DFT results

Calculations on the point defect Cu_{Pt} in a sheet of PtPdTe3S (1 in 4) with SCAN+rVV10 (remark: doubtful: the cell isn't fully relaxed) yield a substitution energy of 1.6 eV.

With hybrid DFT (HSE06), we obtain for La substituting for Y in YB4 (space group P4/mbm) (1 in 8) a substitution energy of 0.3 eV.

With DFT (LDA), we obtain for the point defect Mg_{Zr} (site 1 of 4) in Zr5Te6 (space group #164) (1 in 15) (remark: doubtful: it includes the strain energy of another functional's geometry) a substitution energy of 2.2 eV.

Calculations on V substituting for Ti (5-fold site) in Ti5P3 (space group P63/mcm) (1 in 20) with hybrid DFT (HSE06) (remark: doubtful: the cell isn't fully relaxed) yield a substitution energy of 0.6 eV.

With DFT (r2SCAN), we obtain for the point defect Cd_{Y} in AlB2-type YB2 (1 in 8) a substitution energy of 3.0 eV.

Calculations on the point defect Sn_{Si} (site 3 of 5) in 15R-SiC (space group #160) (1 in 20) with r2SCAN+SOC yield a substitution energy of 3.3 eV.

With SevenNet-l3i5 (machine-learned potential), we obtain for the point defect Pt_{Co} (4-fold site) in Hf2Co12Si7 (space group #174) (1 in 24) a substitution energy of -0.2 eV.

Calculations on the point defect Cl_{O} (4-fold site) in BaTiAs2O8 (space group #147) (1 in 24) with MACE-MPA-0 (machine-learned potential) yield a substitution energy of 1.7 eV.

Calculations on the point defect Pt_{Ir} (site 1 of 2) in Ti2MnIr2NiAl2 (space group #115) (1 in 8) with optB88-vdW (remark: doubtful: it includes the strain energy of another functional's geometry) yield a substitution energy of 0.1 eV.

Calculations on the point defect Al_{Sn} in Hf4SnC2Bi (space group #187) (1 in 4) with hybrid DFT (HSE06) (remark: doubtful) yield a substitution energy of 0.2 eV.

Calculations on Zr substituting for Ta in TaNbMo2C2 (space group P3m1) (1 in 4) with r2SCAN+D3(BJ) yield a substitution energy of 0.0 eV.

With AM05, we obtain for the point defect Sn_{As} in CsZnAs (space group #12) (1 in 12) (remark: doubtful: it includes the strain energy of another functional's geometry) a substitution energy of 1.5 eV.

Calculations on N substituting for O (site 3 of 4) in Gd2Mo3O12 (space group P-421m) (1 in 24) with DFT (PBEsol) yield a substitution energy of 5.1 eV.

Calculations on Co substituting for Si (site 4 of 10) in SnGe2Si5 (space group P3m1) (1 in 30) with DFT (PBEsol) yield a substitution energy of 1.3 eV.

With hybrid DFT (HSE06), we obtain for the point defect Cu_{Ge} (site 2 of 2) in ordered GeSb2S1.5Te2.5 (space group #8) (1 in 6) (remark: doubtful: it includes the strain energy of another functional's geometry) a substitution energy of 0.4 eV.

With WC, we obtain for the point defect Sb_{Ti} in MgTiF6 (space group #148) (1 in 4) (remark: doubtful: it includes the strain energy of another functional's geometry) a substitution energy of 6.8 eV.

Calculations on P substituting for Se (site 1 of 8) in TlSbSe2 (space group P1) (1 in 16) with hybrid DFT (HSE06) (remark: doubtful: it includes the strain energy of another functional's geometry) yield a substitution energy of 1.8 eV.

With DFT (PBEsol), we obtain for the point defect As_{Te} (site 4 of 8) in ordered Mg0.375Cd0.625Te (space group #6) (1 in 16) a substitution energy of 1.7 eV.

Calculations on the point defect Sb_{Te} in ordered SnS0.5Te0.5 (space group #26) (1 in 8) with hybrid DFT (HSE06) (remark: doubtful) yield a substitution energy of 1.1 eV.

Calculations on the point defect Nb_{Hf} in HfIrAl5 (space group #123) (1 in 4) with PET-OMat-S (machine-learned potential) yield a substitution energy of 0.6 eV.

Calculations on the point defect In_{Hg} in Sr2HgO2Br2 (space group #12) (1 in 4) with r2SCAN+D3(BJ)-ATM yield a substitution energy of 0.2 eV.

With OFR2, we obtain for the point defect Ge_{In} (next to 2 N) in In4N3As (space group #25) (1 in 16) (remark: doubtful: it includes the strain energy of another functional's geometry) a substitution energy of 0.4 eV.

Calculations on the point defect N_{O} (next to 3 Ni) in Ni3ZnO7 (space group #148) (1 in 28) with r2SCAN+rVV10 yield a substitution energy of 3.6 eV.

With SevenNet-0+D3(BJ) (machine-learned potential), we obtain for the point defect Sb_{Si} (site 1 of 2) in two-layer pseudowollastonite (CaSiO3) (space group #15) (1 in 6) a substitution energy of 6.1 eV.